Simulation summary

- α-trisilicon tetranitride, point defect Pd(Si) (site 1 of 2), 1 out of 12: r²SCAN+D3(BJ)-ATM (remark: doubtful: it includes the strain energy of another functional's geometry) substitutional energy 8.44 eV
- CaYNi4Si4 [Cmmm], point defect Pd(Ni), 1 out of 12: r2SCAN substitutional energy -0.19 eV
- PdSn4 [C2/m], point defect Sb(Sn) (site 3 of 3), 1 out of 24: HSE06 substitutional energy 0.10 eV
- BaIr2In9 [P6/mmm], point defect Zn(In) (10-fold site), 1 out of 18: vdW-DF-cx (remark: doubtful: it includes the strain energy of another functional's geometry) substitutional energy 0.21 eV